Calculated properties

HSE run on Al8SbAs7 (space group F-43m), Sn on Sb's site, an ordered alloy (remark: a lower state may be missing; a charge may not be stable; a further charge may be stable; not checked against measurements) finished: highest stable charge = 1 e
r²SCAN run on added carbon atom in amorphous Ta₅₀N₃₂O₁₈, in one cell, at the most stable site, with nearby atoms Ta 2.13, Ta 2.17, Ta 2.17, Ta 2.18, Ta 2.38, Ta 2.41 Å away, without zero-point energy (remark: not checked against measurements; a most stable site has a host atom moved to another place, and a lower one may have been missed; a learned potential made the glass) finished: solution energy at the most stable site (per atom, from diamond) = -0.74 eV
HSE run on Al2O3 on GaN(0001), added F atom (bonded to 2 Ga at 1.94 to 2.04 Å with an angle of 123°; 1.8 Å into the GaN from the interface at the Ga face (0001) of GaN) at an N vacancy with added 2 F (charge +1; 1.1 Å into the GaN from the interface at the Ga face (0001) of GaN) in a stack (remark: one small model of the interface; the glass has partly ordered; includes a wider rearrangement of the stack) finished: intrinsic-atomic-orbital (IAO) charge of F (ground state) = -0.46 e
r²SCAN run on interfacial Re in the Ru(0001)/Ti-TiN(111) coincidence interface (Ti-terminated TiN), substituting on the most compressed Ru site, one solute atom per 1.01 nm², matched at 16:13 surface cells, rotated by 13.9°, TiN strained by 0.3% and 0.3% (remark: not checked against measurements; an idealized interface, with no sites tried inside the TiN) finished: segregation energy from a substitutional site in bulk Ru (negative if bound) = 0.06 eV
GGA-PBEsol run on Si(100)-(2×1), with one H on each dimer atom, band of the bend of SiH bonded to three Si (the lower in wavenumber of 2 such; 7 modes per cell) at the reacting site after the step Si-H* + Ir(acac)3 → Si-Ir(acac)2* + Hacac, 1.2 nm² cell (remark: the product may have lower forms) finished: harmonic wavenumber (intensity-weighted mean) = 569 cm-1
rev-vdW-DF2 run on reaction Zr(CH₃)I₃* + H* → ZrI₃* + CH₄* on Al-terminated D023-ZrAl₃(110) (remark: this method missed its lab check) finished: activation barrier from the separately adsorbed reactants = 0.90 eV
PBEsol on HSE06 geometries run on HfZrO4 (space group Pc), Ti on Hf's site next to Y on Zr's site, polar orthorhombic phase, Hf and Zr in alternate (001) planes, charge 0, spin 1/2, about C1 symmetry, nucleus: O with 2 Hf at 2.07 to 2.12 Å, 1 Zr at 2.21 Å and 1 Y at 3.02 Å, 2.78 Å from the atom with the most spin (remark: a lower, rearranged state exists) finished: isotropic ¹⁷O hyperfine coupling a = -4.01 MHz, axial ¹⁷O hyperfine coupling b (A∥ = a + 2b) = -7.43 MHz, quadrupole coupling eQVzz/h of ¹⁷O = 0.74 MHz, net spin on the atom (in its Voronoi cell) = 0.047 electrons
ωB97X-D3(BJ) run on the transition state of the gas-phase ligand exchange HfI4 + SiCl4 → HfClI3 + SiCl3I, singlet path finished: Hf-I distance (breaking bond) = 2.81 Å, Hf-I Mayer bond order (breaking bond) = 0.72, Si-Cl distance (breaking bond) = 2.29 Å, Si-Cl Mayer bond order (breaking bond) = 0.72, Hf-Cl distance (forming bond) = 2.58 Å, Hf-Cl Mayer bond order (forming bond) = 0.54
HSE06 ΔSCF on r2SCAN geometries run on amorphous In-Zn oxide (In:Zn = 1:1), O atom (of a hydroxyl; neighbours In at 2.08 Å (which has 5 O), In at 2.29 Å (6 O), In at 2.44 Å (6 O); H at 0.971 Å; 0.97 Å from the defect) at interstitial H (charge -1; as a hydroxyl; nearest metals In at 2.6 Å, In at 2.7 Å, In at 3.2 Å, In at 3.2 Å and In at 3.4 Å) (remark: a learned potential made the glass; it may ionize in a larger cell; metals trap two of the electrons, and in HSE06 such forms are almost never as stable as charge +1; without the cell's charged background, about 0.2 eV higher per unit of positive charge) finished: core-level O 1s binding-energy shift (relative to its element's mean in the defect-free film) = 1.58 eV
BEEF-vdW on rev-vdW-DF2 geometries run on bare Ta(110) substrate, ordered monolayer of the amine C18H39N (R-NH2 → RNH2*, R = octadecyl), 5.21 molecules per nm², 2 per cell (remark: not checked against measurements) finished: reaction energy per molecule (from the uncoated surface and the gas, negative if favourable) = -1.84 eV, work function of the uncoated surface = 5.01 eV
PBE0-D3(BJ)//ωB97X-D3(BJ) run on Al(CH₃CH)(C₂H₅)₂ + CHF₃ abstraction channel of the gas-phase Al(C₂H₅)₃ + CF₃ reaction (remark: the same calculation in ωB97M-V missed its lab check on activation energies) finished: activation enthalpy at 298 K (from separated reactants, doublet path) = 7.7 kJ/mol
r²SCAN run on interfacial N dangling bond backed by three Ga, with H added, in Si₃N₄ on the polar faces of GaN, 1.0 Å into the GaN from interface 2, the N face, (000-1), of GaN against Si3N4 (remark: one site in one model; this method missed its lab check) finished: N-H bond length (charge state 0) = 1.024 Å, harmonic N-H stretch wavenumber (charge state 0) = 3379 cm-1, anharmonic N-H stretch wavenumber (charge state 0) = 3218 cm-1, harmonic N-D stretch wavenumber (charge state 0) = 2469 cm-1, anharmonic N-D stretch wavenumber (charge state 0) = 2383 cm-1